Relaxed structures from a DFT study of these cases:
- an O vacancy with added H near the interface of amorphous HfO2 on amorphous SiO2
- an O vacancy near the interface of amorphous HfO2 on amorphous SiO2

They can include metastable forms and reference structures, such as a clean host or a free molecule. Learned potentials proposed many of the starting structures, and made any amorphous part.

A periodic cell (HHf40O149Si35, net moment 1 μB), relaxed in HSE06:
225
Lattice="11 0 0 0 11 0 0 0 24.3671" pbc="T T T"
O 6.977 3.675 0.063
Si 7.952 2.376 0.176
Hf 8.018 7.356 0.15
Hf 3.306 10.781 0.196
O 1.166 3.271 0.539
O 0.769 8.768 0.555
O 7.002 1.265 0.941
Hf 4.315 7.623 0.869
O 9.271 2.812 1.054
Hf 10.572 4.627 1.137
O 6.228 8.034 1.213
O 1.644 0.282 1.258
O 8.998 8.699 1.422
Hf 10.82 10.432 1.382
O 8.706 5.821 1.476
Hf 7.25 10.085 1.494
O 3.987 0.917 1.837
O 3.452 9.306 1.84
O 8.996 0.143 1.975
Hf 2.238 2.125 2.027
O 0.64 5.872 2.275
O 3.437 6.733 2.449
O 4.157 3.403 2.502
Hf 5.641 1.969 2.675
O 0.135 1.381 2.888
O 5.816 10.809 2.92
O 7.362 3.03 2.96
O 0.192 9.135 2.988
Hf 9.218 1.885 3.09
O 9.808 4.127 3.209
Hf 7.898 4.975 3.203
Hf 1.619 7.63 3.208
O 7.538 9.173 3.335
O 1.489 3.456 3.367
Hf 9.33 8.31 3.432
Hf 3.71 10.469 3.47
Hf 4.024 5.119 3.648
O 5.987 5.546 3.601
O 2.531 1.024 3.861
Hf 0.393 4.981 4.307
O 8.344 6.686 4.323
O 8.179 0.606 4.367
O 10.919 7.098 4.4
O 2.743 8.773 4.434
O 5.375 1.7 4.615
O 2.2 5.98 4.56
Hf 1.109 1.972 4.94
Hf 6.644 10.153 4.855
O 9.987 2.334 5.147
O 4.654 10.2 5.197
O 3.917 3.914 5.288
O 9.324 9.087 5.345
O 7.632 4.444 5.405
O 4.493 6.317 5.549
O 6.146 8.216 5.452
O 0.283 0.176 5.671
Hf 6.557 6.271 5.663
O 1.3 3.867 5.782
O 10.188 5.276 6.011
Hf 9.201 0.347 6.089
Hf 4.116 8.396 6.123
Hf 9.843 7.279 6.221
Hf 4.492 2.241 6.323
O 2.467 1.641 6.527
Hf 9.056 3.621 6.534
Hf 2.78 5.162 6.553
O 7.305 10.672 6.696
O 8.057 6.779 7.048
O 0.475 8.011 7.134
O 8.385 1.844 7.156
Hf 0.819 10.04 7.183
O 2.778 9.722 7.311
O 3.169 7.027 7.434
O 4.897 0.598 7.528
O 5.946 2.915 7.587
O 9.835 10.354 7.788
O 3.452 3.688 7.893
O 5.074 8.779 7.881
O 0.02 3.003 7.971
O 1.283 5.5 7.978
O 5.847 5.794 8.092
Hf 6.775 1.009 8.244
Hf 1.846 2.191 8.374
O 8.832 4.268 8.452
O 0.968 0.399 8.641
Hf 1.7 7.394 8.794
Hf 4.02 10.362 8.923
Hf 7.801 6.054 8.958
Hf 10.84 4.629 9.142
Hf 5.114 4.044 9.239
O 9.825 6.52 9.195
Hf 4.917 7.396 9.327
O 3.328 1.315 9.487
O 3.192 8.508 9.643
O 0.456 8.907 9.611
O 6.104 10.479 9.576
O 8.466 1.137 9.655
O 6.958 7.647 9.77
Hf 10.182 10.852 9.757
O 3.833 5.815 9.93
O 5.992 2.244 10.05
H 1.398 3.523 9.986
O 6.917 4.631 10.176
O 1.083 6.19 10.442
Hf 8.062 2.937 10.561
O 9.128 9.315 10.699
O 9.964 3.75 10.844
Hf 10.406 7.643 10.869
O 10.962 1.093 11.013
O 3.917 3.663 10.962
Hf 7.093 9.388 10.963
O 3.906 10.625 11.242
O 5.139 8.383 11.259
Hf 4.222 1.708 11.368
Hf 2.601 5.163 11.54
O 8.879 6.632 11.77
Hf 0.415 2.769 11.954
Si 4.181 9.337 12.175
O 7.326 10.895 12.175
O 2.426 1.951 12.379
O 7.907 2.441 12.41
O 0.394 7.589 12.558
O 5.466 1.62 12.883
O 7.224 8.197 12.923
O 2.894 8.726 12.94
Si 7.022 1.221 13.034
O 3.493 5.933 13.134
O 0.969 4.439 13.183
Si 8.34 7.013 13.22
O 5.181 9.737 13.42
O 0.348 1.919 13.769
Si 1.877 1.459 13.86
O 7.679 5.8 14.046
O 2.048 10.894 13.974
Si 0.028 7.557 14.117
Si 6.176 8.683 14.123
O 9.419 7.752 14.177
Si 2.264 9.363 14.307
O 9.645 4.218 14.535
Si 4.358 6.066 14.473
O 5.403 7.327 14.466
O 7.462 0.956 14.568
Si 0.234 4.632 14.639
O 5.082 4.629 14.695
O 0.862 8.752 14.79
O 0.391 6.216 14.919
O 2.79 2.177 14.958
Si 8.329 4.872 15.216
O 7.101 9.405 15.23
O 3.292 9.227 15.539
Si 7.695 10.865 15.713
O 7.222 3.851 15.828
O 3.571 6.331 15.881
O 0.735 3.908 15.994
Si 5.608 3.886 16.038
O 9.239 10.908 16.226
O 4.99 2.407 16.27
Si 3.447 1.961 16.412
O 8.817 5.814 16.437
O 3.218 0.457 16.905
O 0.359 1.397 16.871
O 6.85 0.235 17.031
Si 3.392 9.876 17.007
Si 0.964 2.887 17.217
O 5.032 4.709 17.325
Si 4.333 6.179 17.309
Si 10.044 0.626 17.443
O 2.565 2.837 17.45
O 5.615 7.147 17.494
O 4.849 9.641 17.589
Si 8.98 5.78 18.033
O 2.401 9.117 18.026
Si 6.187 10.292 18.136
O 9.184 1.759 18.24
O 10.351 6.497 18.479
O 3.279 6.587 18.461
O 0.26 3.331 18.61
O 8.835 4.279 18.572
O 7.09 9.018 18.555
O 10.397 10.537 18.591
Si 6.565 7.5 18.747
O 7.832 6.567 18.786
Si 9.726 3.051 19.061
Si 2.652 7.943 19.117
O 5.931 0.189 19.439
O 1.27 7.585 19.791
Si 10.728 7.208 19.878
Si 9.884 10.175 20.087
O 5.854 7.219 20.164
O 9.905 8.569 20.204
O 3.621 8.493 20.309
O 8.396 10.73 20.38
Si 6.978 0.45 20.626
O 9.585 2.878 20.672
O 7.141 2.037 20.772
O 10.488 6.16 21.095
Si 4.667 7.603 21.171
O 10.853 10.889 21.178
Si 8.266 2.829 21.611
O 3.868 6.302 21.7
O 7.71 4.295 21.977
O 6.298 10.886 21.966
O 5.364 8.449 22.382
Si 0.392 0.347 22.622
O 0.962 1.881 22.562
O 0.982 7.541 22.63
O 5.136 4.243 22.667
Si 10.631 6.592 22.652
O 2.538 4.132 22.757
Si 3.815 5.162 22.863
O 1.698 10.307 22.935
O 8.468 2.039 23.03
Si 6.126 9.723 23.032
Si 6.628 4.624 23.146
O 9.37 7.44 23.122
Si 1.928 2.817 23.483
Si 1.551 8.715 23.54
O 6.748 6.143 23.587
O 10.752 5.357 23.698
O 3.145 8.65 23.841
O 7.501 9.356 23.8
O 10.435 0.069 23.86
O 3.064 1.825 24.085
O 3.872 5.941 24.267
O 5.263 10.305 24.286

A periodic cell (HHf40O149Si35, charge -1), relaxed in HSE06:
225
Lattice="11 0 0 0 11 0 0 0 24.3671" pbc="T T T"
O 7.015 3.701 0.054
Hf 8.035 7.361 0.145
Si 7.957 2.38 0.173
Hf 3.329 10.796 0.2
O 1.194 3.256 0.555
O 0.774 8.773 0.554
O 6.989 1.28 0.921
Hf 4.32 7.627 0.882
O 9.279 2.817 1.046
Hf 10.576 4.63 1.14
O 1.658 0.266 1.234
O 6.237 8.021 1.191
O 9.007 8.72 1.401
Hf 10.813 10.451 1.39
O 8.72 5.836 1.487
Hf 7.247 10.103 1.474
O 3.97 0.933 1.863
O 3.485 9.316 1.852
O 8.974 0.159 1.962
Hf 2.181 2.087 2.084
O 0.659 5.855 2.277
O 4.157 3.42 2.532
O 3.448 6.733 2.457
Hf 5.633 1.989 2.71
O 0.129 1.348 2.792
O 5.833 10.829 2.923
O 7.372 3.031 2.973
O 0.193 9.144 2.98
Hf 9.238 1.896 3.094
O 9.82 4.124 3.204
Hf 7.912 4.984 3.238
Hf 1.63 7.642 3.22
O 7.53 9.162 3.298
O 1.469 3.414 3.429
Hf 9.328 8.308 3.412
Hf 3.727 10.477 3.489
O 6.003 5.533 3.641
Hf 4.039 5.126 3.677
O 2.502 0.998 3.91
Hf 0.405 4.985 4.321
O 8.366 6.693 4.325
O 8.197 0.617 4.36
O 10.934 7.119 4.388
O 2.766 8.775 4.434
O 5.319 1.711 4.631
O 2.207 5.991 4.565
Hf 6.682 10.129 4.852
Hf 1.166 1.993 5.073
O 10.042 2.347 5.152
O 4.691 10.181 5.195
O 3.91 3.915 5.315
O 9.29 9.112 5.305
O 7.68 4.456 5.438
O 6.17 8.195 5.453
O 4.496 6.324 5.558
O 0.302 0.191 5.72
Hf 6.572 6.251 5.736
O 1.31 3.914 5.822
O 10.202 5.324 5.998
Hf 9.222 0.356 6.085
Hf 4.146 8.395 6.13
Hf 9.871 7.332 6.213
Hf 4.453 2.231 6.376
O 2.457 1.654 6.644
Hf 9.128 3.649 6.579
Hf 2.796 5.186 6.583
O 7.332 10.68 6.685
O 8.403 1.869 7.133
O 8.097 6.838 7.057
O 0.48 8.122 7.111
Hf 0.832 10.165 7.312
O 2.776 9.699 7.374
O 4.954 0.556 7.474
O 3.246 7.034 7.481
O 5.933 2.905 7.62
O 9.813 10.387 7.799
O 3.466 3.738 7.932
O 1.278 5.617 7.948
O 5.122 8.781 7.867
O 0.088 3.113 8.025
O 5.904 5.803 8.03
Hf 6.803 1.02 8.222
O 8.841 4.311 8.455
Hf 1.882 2.328 8.639
Hf 1.715 7.512 8.737
O 0.889 0.521 8.77
Hf 4.091 10.368 8.924
Hf 7.836 6.076 8.954
Hf 10.906 4.73 9.193
O 9.83 6.589 9.219
Hf 5.142 4.034 9.273
Hf 4.938 7.401 9.32
O 3.502 1.292 9.44
O 8.449 1.184 9.632
O 0.465 9.015 9.583
O 6.157 10.475 9.565
O 3.24 8.52 9.666
O 6.949 7.638 9.8
Hf 10.117 10.9 9.813
O 3.936 5.792 9.945
O 6.002 2.27 10.097
O 6.924 4.663 10.183
H 1.522 1.916 10.414
O 1.139 6.356 10.401
Hf 8.045 2.953 10.597
O 9.095 9.314 10.668
O 9.945 3.713 10.812
Hf 10.447 7.72 10.863
O 3.847 3.63 10.972
Hf 7.081 9.378 10.987
O 3.99 10.624 11.243
O 5.14 8.367 11.317
O 10.596 0.933 11.378
Hf 4.206 1.688 11.403
Hf 2.591 5.198 11.454
Hf 0.47 2.666 11.688
O 8.971 6.648 11.793
Si 4.211 9.364 12.226
O 7.327 10.904 12.176
O 7.847 2.472 12.442
O 2.449 1.763 12.491
O 0.434 7.721 12.544
O 1.135 4.393 12.808
O 5.448 1.595 12.92
Si 7.011 1.218 13.049
O 3.521 6.025 13.043
O 7.304 8.184 12.968
O 2.853 8.951 12.988
Si 8.426 6.994 13.25
O 5.242 9.719 13.459
Si 1.779 1.444 13.941
O 0.457 2.389 13.862
O 7.738 5.777 14.048
O 1.379 10.892 14.034
Si 0.123 7.372 14.084
O 9.522 7.657 14.237
Si 6.245 8.671 14.153
O 9.641 4.046 14.308
Si 0.298 4.243 14.344
Si 2.085 9.473 14.332
Si 4.352 6.097 14.412
O 5.44 7.327 14.501
O 7.477 0.939 14.578
O 5.043 4.635 14.63
O 0.433 5.896 14.571
O 1.001 8.445 14.915
O 2.814 1.863 15.075
Si 8.428 4.748 15.108
O 7.181 9.396 15.259
O 3.184 9.686 15.486
O 7.226 3.833 15.743
Si 7.791 10.861 15.712
O 3.52 6.358 15.8
O 0.738 3.872 15.894
Si 5.618 3.914 15.969
O 9.358 10.943 16.165
O 4.991 2.449 16.287
O 9.076 5.54 16.362
Si 3.468 1.973 16.54
O 0.436 1.418 16.912
Si 3.431 10.014 17.03
O 7.057 0.234 17.096
Si 0.973 2.956 17.178
O 5.071 4.792 17.236
O 3.264 0.583 17.32
Si 4.217 6.175 17.253
O 4.97 9.764 17.322
Si 10.096 0.655 17.431
O 2.577 2.993 17.424
O 5.339 7.282 17.586
Si 8.985 5.73 17.947
O 2.536 9.065 17.969
Si 6.232 10.312 18.104
O 9.224 1.805 18.193
O 7.685 6.534 18.339
O 3.09 6.441 18.389
O 10.262 6.549 18.491
O 0.24 3.426 18.555
O 7.016 8.994 18.615
O 10.401 10.561 18.59
O 8.796 4.321 18.697
Si 6.482 7.473 18.698
Si 9.733 3.082 19.057
Si 2.653 7.869 19.052
O 5.909 0.203 19.402
O 1.238 7.68 19.739
Si 10.707 7.247 19.87
Si 9.873 10.202 20.084
O 5.962 7.082 20.181
O 3.709 8.359 20.194
O 9.869 8.595 20.212
O 8.382 10.759 20.341
Si 6.954 0.46 20.598
O 9.607 2.832 20.663
O 7.133 2.044 20.761
O 10.518 6.188 21.087
Si 4.734 7.524 21.134
O 10.839 10.906 21.181
Si 8.279 2.813 21.599
O 3.897 6.262 21.69
O 6.287 10.878 21.934
O 7.738 4.288 21.955
O 5.374 8.443 22.32
Si 0.396 0.35 22.627
O 0.964 1.885 22.573
O 1.016 7.54 22.632
O 5.166 4.229 22.672
Si 10.662 6.597 22.654
O 2.561 4.122 22.773
Si 3.843 5.143 22.874
O 1.7 10.306 22.923
O 8.467 2.031 23.021
Si 6.131 9.708 23.001
Si 6.662 4.629 23.128
O 9.401 7.444 23.126
Si 1.952 2.801 23.496
O 6.783 6.155 23.539
Si 1.564 8.724 23.548
O 10.774 5.354 23.692
O 3.16 8.661 23.848
O 7.507 9.346 23.767
O 10.435 0.072 23.86
O 3.101 1.794 24.032
O 3.902 5.944 24.263
O 5.282 10.291 24.265

A periodic cell (HHf40O149Si35, charge -2, net moment 1 μB), relaxed in HSE06:
225
Lattice="11 0 0 0 11 0 0 0 24.3671" pbc="T T T"
O 6.988 3.708 0.053
Si 7.928 2.384 0.176
Hf 8.051 7.341 0.167
Hf 3.323 10.811 0.154
O 1.228 3.201 0.522
O 0.714 8.75 0.485
O 6.948 1.291 0.915
Hf 4.324 7.654 0.859
O 9.26 2.815 1.03
O 1.622 0.228 1.119
Hf 10.575 4.614 1.135
O 6.251 8.008 1.204
Hf 10.761 10.42 1.325
O 9.015 8.715 1.406
O 8.751 5.816 1.483
Hf 7.222 10.086 1.488
O 3.904 0.964 1.844
O 3.454 9.309 1.848
O 8.936 0.157 1.929
Hf 2.048 1.998 2.098
O 0.687 5.821 2.254
O 3.489 6.741 2.43
O 4.258 3.492 2.533
O 0.094 1.285 2.661
Hf 5.621 2.007 2.678
O 0.222 9.144 2.935
O 5.807 10.815 2.889
O 7.382 3.022 2.978
Hf 9.23 1.88 3.089
O 9.847 4.101 3.195
Hf 1.671 7.645 3.2
Hf 7.948 4.973 3.285
O 7.556 9.183 3.322
O 1.428 3.342 3.436
Hf 9.363 8.328 3.427
Hf 3.728 10.472 3.48
Hf 4.107 5.157 3.68
O 6.064 5.587 3.66
O 2.437 0.938 3.912
Hf 0.448 4.979 4.301
O 8.428 6.712 4.328
O 8.223 0.609 4.362
O 10.986 7.123 4.368
O 2.788 8.762 4.424
O 2.252 5.983 4.522
O 5.307 1.679 4.594
Hf 6.683 10.155 4.865
O 10.084 2.305 5.116
Hf 1.204 1.987 5.152
O 4.693 10.179 5.183
O 3.956 3.921 5.298
O 9.378 9.12 5.314
O 7.747 4.474 5.42
O 6.2 8.207 5.456
O 4.539 6.326 5.572
O 0.357 0.177 5.785
O 1.371 3.939 5.797
Hf 6.617 6.269 5.76
O 10.249 5.319 5.976
Hf 9.264 0.31 6.098
Hf 4.167 8.397 6.13
Hf 9.931 7.319 6.207
Hf 4.495 2.237 6.364
Hf 9.208 3.611 6.581
Hf 2.838 5.18 6.584
O 2.509 1.679 6.656
O 7.39 10.645 6.677
O 8.435 1.852 7.117
O 8.155 6.86 7.062
O 0.525 8.098 7.136
O 2.838 9.758 7.338
O 5.045 0.56 7.436
O 3.217 7.055 7.434
Hf 0.873 10.139 7.382
O 5.977 2.944 7.537
O 0.053 3.093 7.847
O 9.866 10.411 7.843
O 3.509 3.752 7.929
O 5.153 8.766 7.865
O 1.321 5.556 7.976
O 5.953 5.822 8.016
Hf 6.854 1.077 8.245
O 8.844 4.304 8.432
Hf 1.899 2.341 8.68
O 0.977 0.526 8.833
Hf 1.744 7.445 8.78
Hf 4.15 10.387 8.886
Hf 7.881 6.096 8.965
Hf 10.897 4.633 9.143
Hf 5.218 4.034 9.236
O 9.872 6.559 9.236
Hf 4.96 7.41 9.342
O 3.625 1.342 9.368
O 3.264 8.528 9.63
O 0.509 8.976 9.589
O 6.204 10.484 9.552
O 8.548 1.205 9.663
O 6.976 7.652 9.813
O 6.175 2.298 9.935
O 3.921 5.813 9.897
Hf 10.171 10.935 9.87
O 6.963 4.713 10.197
O 1.17 6.318 10.44
H 1.927 2.053 10.53
Hf 8.074 2.982 10.618
O 9.141 9.33 10.705
O 9.963 3.759 10.832
Hf 10.473 7.698 10.872
O 4.046 3.681 10.989
Hf 7.118 9.399 10.975
O 3.934 10.629 11.183
O 5.138 8.4 11.316
O 10.789 0.939 11.381
Hf 3.952 1.709 11.401
Hf 2.629 5.171 11.456
Hf 0.604 2.747 11.618
O 8.961 6.671 11.799
Si 4.183 9.401 12.2
O 7.306 10.924 12.175
O 7.772 2.498 12.449
O 2.378 1.706 12.642
O 0.438 7.694 12.567
O 5.344 1.593 12.794
O 1.121 4.378 12.867
Si 6.902 1.246 13
O 7.297 8.217 12.965
O 2.823 9.028 12.995
O 3.487 6.044 13.074
Si 8.411 7.019 13.252
O 5.208 9.757 13.44
O 0.349 2.407 13.94
Si 1.623 1.421 14.047
O 7.699 5.807 14.043
Si 0.112 7.342 14.102
Si 6.211 8.702 14.122
O 1.242 10.861 14.132
O 9.512 7.669 14.243
O 9.577 4.063 14.395
Si 0.245 4.206 14.379
Si 4.33 6.127 14.424
Si 2.044 9.477 14.359
O 5.414 7.358 14.471
O 7.305 0.984 14.559
O 0.376 5.87 14.614
O 5.011 4.662 14.651
O 1.017 8.392 14.939
Si 8.36 4.796 15.137
O 2.681 1.817 15.174
O 7.117 9.428 15.25
O 3.144 9.718 15.518
Si 7.663 10.918 15.688
O 7.174 3.857 15.77
O 3.547 6.411 15.839
O 0.69 3.876 15.955
Si 5.566 3.915 15.978
O 9.226 0.012 16.15
O 4.929 2.448 16.252
O 8.924 5.659 16.392
Si 3.425 1.965 16.582
O 0.373 1.399 16.928
O 6.885 0.265 17.059
Si 3.385 10.009 17.07
Si 0.934 2.932 17.212
O 5.002 4.744 17.27
Si 4.285 6.2 17.266
O 3.317 0.579 17.386
Si 10.016 0.651 17.42
O 4.888 9.635 17.433
O 2.534 2.963 17.489
O 5.546 7.176 17.505
Si 8.997 5.74 17.984
O 2.436 9.11 18.009
Si 6.172 10.29 18.103
O 9.162 1.778 18.228
O 3.217 6.551 18.428
O 10.348 6.474 18.473
O 10.31 10.513 18.538
O 0.213 3.373 18.604
O 8.783 4.292 18.643
O 7.826 6.585 18.628
O 7.06 9.018 18.552
Si 6.55 7.494 18.714
Si 9.694 3.058 19.071
Si 2.647 7.925 19.092
O 5.875 0.152 19.426
O 1.252 7.623 19.77
Si 10.718 7.202 19.864
Si 9.839 10.164 20.053
O 5.899 7.177 20.157
O 9.876 8.556 20.179
O 3.657 8.452 20.258
O 8.348 10.704 20.364
Si 6.928 0.421 20.613
O 9.558 2.836 20.676
O 7.104 2.008 20.756
O 10.496 6.156 21.085
Si 4.69 7.566 21.144
O 10.818 10.902 21.115
Si 8.229 2.8 21.603
O 3.871 6.272 21.654
O 7.686 4.276 21.943
O 6.258 10.859 21.958
O 5.357 8.424 22.36
O 0.933 1.875 22.532
Si 0.371 0.335 22.572
O 1.024 7.504 22.604
O 2.544 4.12 22.748
O 5.139 4.253 22.67
Si 10.663 6.571 22.65
Si 3.809 5.162 22.853
O 1.664 10.282 22.851
O 8.419 2.023 23.022
Si 6.133 9.685 23.027
Si 6.634 4.638 23.132
O 9.406 7.419 23.132
Si 1.964 2.764 23.444
O 6.782 6.161 23.544
Si 1.541 8.718 23.506
O 10.779 5.323 23.679
O 10.394 0.054 23.793
O 3.138 1.728 23.847
O 3.135 8.685 23.83
O 7.516 9.329 23.768
O 3.867 5.984 24.226
O 5.286 10.245 24.304

A periodic cell (HHf40O149Si35, charge -2, net moment 1 μB), relaxed in HSE06:
225
Lattice="11 0 0 0 11 0 0 0 24.3671" pbc="T T T"
O 7.006 3.715 0.053
Si 7.932 2.383 0.179
Hf 8.054 7.345 0.178
Hf 3.33 10.81 0.175
O 1.234 3.195 0.54
O 0.723 8.737 0.511
O 6.947 1.293 0.916
Hf 4.327 7.652 0.876
O 9.261 2.81 1.042
O 1.618 0.214 1.129
Hf 10.568 4.614 1.138
O 6.252 8.011 1.216
Hf 10.751 10.415 1.339
O 9.01 8.72 1.421
O 8.752 5.816 1.492
Hf 7.21 10.09 1.498
O 8.922 0.152 1.948
O 3.89 0.974 1.872
O 3.471 9.318 1.86
Hf 2.017 1.979 2.121
O 0.689 5.81 2.256
O 3.48 6.747 2.442
O 4.271 3.509 2.566
O 0.076 1.266 2.655
Hf 5.611 2.015 2.716
O 5.797 10.826 2.909
O 7.376 3.024 2.992
O 0.213 9.153 2.956
Hf 9.22 1.877 3.103
O 9.839 4.098 3.203
Hf 1.657 7.643 3.207
Hf 7.946 4.971 3.302
O 7.54 9.192 3.338
Hf 9.352 8.348 3.446
O 1.406 3.323 3.454
Hf 3.714 10.475 3.502
Hf 4.104 5.174 3.699
O 6.063 5.607 3.665
O 2.413 0.929 3.941
Hf 0.446 4.972 4.303
O 8.414 6.726 4.343
O 8.21 0.613 4.383
O 10.964 7.119 4.358
O 2.781 8.763 4.431
O 2.241 5.991 4.527
O 5.297 1.692 4.636
Hf 6.667 10.171 4.881
O 10.074 2.296 5.128
Hf 1.201 1.983 5.198
O 4.678 10.194 5.209
O 3.966 3.937 5.327
O 9.371 9.127 5.343
O 7.734 4.481 5.425
O 6.19 8.226 5.48
O 4.53 6.343 5.574
Hf 6.603 6.282 5.749
O 0.347 0.177 5.824
O 1.379 3.95 5.795
O 10.237 5.309 5.967
Hf 9.255 0.319 6.122
Hf 9.908 7.293 6.202
Hf 4.152 8.408 6.151
Hf 4.476 2.264 6.414
Hf 9.204 3.604 6.599
Hf 2.826 5.174 6.605
O 2.505 1.699 6.7
O 7.353 10.672 6.706
O 8.418 1.855 7.139
O 8.132 6.85 7.064
O 0.521 8.03 7.122
O 2.815 9.741 7.341
Hf 0.828 10.053 7.39
O 4.998 0.59 7.507
O 3.221 7.047 7.453
O 5.973 2.943 7.619
O 0.021 3.143 7.785
O 5.128 8.792 7.894
O 9.847 10.45 7.88
O 3.498 3.759 7.957
O 1.306 5.538 7.996
O 5.921 5.834 8.045
Hf 6.838 1.066 8.274
O 8.824 4.313 8.45
Hf 1.79 2.303 8.748
Hf 1.753 7.41 8.803
O 1.062 0.392 8.854
Hf 4.084 10.398 8.912
Hf 7.852 6.097 8.963
Hf 10.855 4.653 9.163
O 9.853 6.561 9.219
Hf 5.162 4.054 9.268
Hf 4.958 7.427 9.356
O 3.502 1.349 9.459
O 0.524 8.936 9.535
O 6.196 10.5 9.572
O 8.523 1.277 9.705
O 3.256 8.531 9.663
H 0.156 2.154 9.793
O 6.985 7.672 9.804
Hf 10.223 0.076 9.897
O 3.883 5.832 9.914
O 6.052 2.29 10.059
O 6.92 4.723 10.213
O 1.129 6.287 10.449
O 9.158 9.399 10.644
Hf 8.025 3.022 10.671
Hf 10.445 7.749 10.833
O 9.904 3.797 10.883
O 4.003 3.701 11.049
Hf 7.148 9.42 10.965
O 3.996 10.636 11.212
O 5.17 8.39 11.324
Hf 4.111 1.719 11.411
Hf 2.599 5.148 11.462
O 10.72 0.773 11.63
Hf 0.485 2.608 11.608
O 8.953 6.701 11.775
Si 4.223 9.39 12.21
O 7.32 10.923 12.199
O 2.387 1.695 12.499
O 7.783 2.502 12.502
O 0.422 7.762 12.52
O 1.159 4.302 12.766
O 5.386 1.58 12.905
O 3.492 6.042 13.039
O 7.317 8.219 12.982
O 2.856 8.986 12.97
Si 6.949 1.228 13.061
Si 8.428 7.017 13.244
O 5.23 9.742 13.466
O 0.417 2.384 13.913
Si 1.712 1.416 13.958
O 7.733 5.791 14.03
Si 0.136 7.34 14.045
Si 6.234 8.688 14.144
O 1.337 10.861 14.108
O 9.539 7.639 14.241
O 9.613 4.032 14.31
Si 0.281 4.172 14.309
Si 2.085 9.45 14.332
Si 4.336 6.114 14.398
O 0.433 5.843 14.47
O 5.43 7.337 14.479
O 7.382 0.951 14.605
O 5.021 4.649 14.619
O 1.041 8.373 14.903
O 2.786 1.859 15.057
Si 8.413 4.758 15.093
O 7.148 9.401 15.28
O 3.189 9.658 15.489
O 7.203 3.854 15.737
Si 7.74 10.874 15.722
O 3.514 6.376 15.792
O 0.705 3.89 15.899
Si 5.595 3.923 15.953
O 9.313 10.97 16.151
O 4.966 2.457 16.265
O 9.055 5.557 16.351
Si 3.443 1.974 16.516
O 0.409 1.42 16.909
Si 3.412 10.011 17.029
O 7.024 0.235 17.121
Si 0.949 2.961 17.168
O 5.045 4.79 17.228
Si 4.21 6.184 17.242
O 3.251 0.584 17.299
Si 10.064 0.661 17.418
O 2.555 2.989 17.41
O 4.94 9.752 17.363
O 5.351 7.273 17.57
Si 8.98 5.733 17.937
O 2.503 9.079 17.974
Si 6.207 10.308 18.13
O 9.203 1.806 18.199
O 3.088 6.459 18.38
O 7.693 6.543 18.358
O 10.264 6.541 18.484
O 0.228 3.42 18.558
O 7.002 8.993 18.628
O 10.357 10.546 18.561
O 8.787 4.322 18.681
Si 6.476 7.47 18.698
Si 9.719 3.083 19.057
Si 2.638 7.879 19.052
O 5.881 0.191 19.433
O 1.227 7.673 19.741
Si 10.696 7.24 19.869
Si 9.851 10.197 20.064
O 5.939 7.073 20.173
O 3.698 8.367 20.19
O 9.855 8.589 20.201
O 8.36 10.749 20.341
Si 6.938 0.454 20.619
O 9.584 2.84 20.663
O 7.117 2.039 20.766
O 10.5 6.182 21.084
Si 4.717 7.522 21.13
O 10.826 10.917 21.137
Si 8.259 2.817 21.604
O 3.875 6.26 21.674
O 7.721 4.294 21.95
O 6.285 10.874 21.964
O 5.366 8.438 22.314
Si 0.378 0.336 22.596
O 0.939 1.874 22.556
O 1.031 7.505 22.615
O 5.161 4.25 22.671
Si 10.67 6.574 22.657
O 2.561 4.112 22.771
Si 3.828 5.15 22.872
O 1.666 10.277 22.874
O 8.441 2.035 23.023
Si 6.138 9.685 23.015
Si 6.655 4.644 23.133
O 9.416 7.421 23.149
Si 1.975 2.759 23.466
O 6.788 6.17 23.543
Si 1.548 8.713 23.528
O 10.782 5.317 23.677
O 10.391 0.048 23.808
O 3.143 8.677 23.845
O 7.513 9.322 23.771
O 3.149 1.718 23.856
O 3.892 5.973 24.245
O 5.287 10.239 24.294
